Calculated properties

r²SCAN predicts that AgAuF<sub>6</sub> in P312, No. 149 has a cell volume per atom of 14.5 Å³ per atom.